Q: What does vdW-DF3-opt2 give for KAs4O6Br [P6/mmm, No. 191]?
A: The net magnetic moment μ is 0.0 Bohr magnetons per atom.